Formula; Symmetry; System; Functional; Result; observed
thallium cadmium selenide Tl2CdSe4; I-4, tetragonal; -; r2SCAN+rVV10; magnetic moment 0.00 μB per atom; -
nickel beryllium boride Ni4BeB4; P-4m2, tetragonal; -; DFT-r2SCAN; incompressibility 238 GPa; -
potassium manganese telluride KMnTe2; I-4m2, tetragonal; -; DFT-r2SCAN; "largest local moment 4.15 Bohr magnetons; saturation magnetisation μ_0M_s 0.35 T; modulus of the electron spin polarization P(EF) 100 %; ferromagnetic stabilization energy relative to the lowest competing magnetic order 33 meV per magnetic atom"; -
Ra2SbTe2F3; Aem2; -; rev-vdW-DF2; volumetric mass density 6.47 g/cc; -
intermetallic CaIn2; P6_3/mmc, hexagonal; -; DFT-r2SCAN; cell volume per atom 27.0 Å³/atom; -
titanium zinc boride Ti3ZnB4; Pmmm, orthorhombic; -; DFT-PBEsol; "minimum eigenvalue of the electron-phonon resistivity tensor ρe-ph at 300 K 12.11 uOhm cm; ratio of the resistivity along the least conductive direction to that along the most conductive 2.49; Ziman resistivity ρe-ph at T = 77 K 0.89 uOhm cm; temperature coefficient of resistivity (TCR) due to electron-phonon scattering at 300 K 0.505 % per K; Drude scattering time τ at 300 K 39.4 fs; unscreened plasma energy ħω_p calculated with the PBEsol functional 2.75 eV"; -
Y2BeZn2Si; P3m1; -; DFT-PBEsol; electron-phonon resistivity at 300 K 43.3 uOhm cm; -
Pt3Ga2Al4; P-3m1; -; DFT-r2SCAN; magnetic moment 0.00 μB per atom; -
NeRh4P12; Im-3, cubic; -; DFT-r2SCAN; "volumetric mass density 5.13 g/cc; decomposition energy ΔEd (compound minus competing phases) 13 meV per atom; cohesive energy Ec 4.29 eV/atom; electronic DOS g(EF) 0.05 per eV per atom"; -
intermetallic ScZr2Ru2Cu; P-3m1, trigonal; wavelength: 633, thickness: 10; PBE, for the best-conducting or the mean polarisation; lowest plasmon energy ħω_p (highest-conductivity or averaged polarization) 12.47 eV; -
rutile-type osmium(IV) oxide; -; -; DFT-PBEsol; electron-phonon resistivity at 300 K 29.9 uOhm cm; resistivity = 60 μΩ cm (single crystal, 300 K, approximate value)
Zr2In2Pb5C; P-3m1; -; DFT-r2SCAN; magnetic moment 0.00 μB per atom; -